DFT results

We ran r2SCAN meta-GGA on Pt5W (P-62m) (at 4.5 GPa) and found that its density of states within about 0.2 eV of the Fermi energy is 1.017 states/eV per atom.
When CuAgS (P6_3/mmc) (on the lattice of NaCuS) is calculated with HSE06 hybrid DFT, the density of states within about 0.2 eV of the Fermi energy is 0.033 states/eV per atom.
When SnTi3 (Pmmn) (on the lattice of Ti3Al) is calculated with HSE06 hybrid DFT, the density of states within about 0.2 eV of the Fermi energy is 0.728 states/eV per atom.
When PtFe2Mn (R-3m) (on the lattice of MnFe2Ni) is calculated with rev-vdW-DF2 (remark: doubtful), the density of states within about 0.2 eV of the Fermi energy is 1.277 states/eV per atom, the avg. Fermi velocity v_F is 2.802 10⁵ m/s, the spin polarization near E_F is -0.11 % and the largest local magnetic moment (spin contribution) is 2.136 Bohr magnetons.
When InNi2PdSb (P3m1) is calculated with GGA-PBEsol, the density of states within about 0.2 eV of the Fermi energy is 0.534 states/eV per atom.
We ran rVV10 on MgCdCu (P4/nmm) and found that its density of states within about 0.2 eV of the Fermi energy is 0.260 states/eV per atom.
When In2AuTi (P4/mmm) (-3.6% uniaxial strain along [001], other dimensions held) is calculated with HSE12s+SOC, the density of states within about 0.2 eV of the Fermi energy is 0.449 states/eV per atom, the avg. Fermi velocity v_F is 5.167 10⁵ m/s, the strain energy is 13.15 meV/atom and the uniaxial stress σ (positive in tension) is -6.640 GPa.
When B1 ZrC (+1.5% biaxial strain in the (110) plane) is calculated with WC, the density of states within about 0.2 eV of the Fermi energy is 0.157 states/eV per atom and the avg. Fermi velocity v_F is 5.412 10⁵ m/s.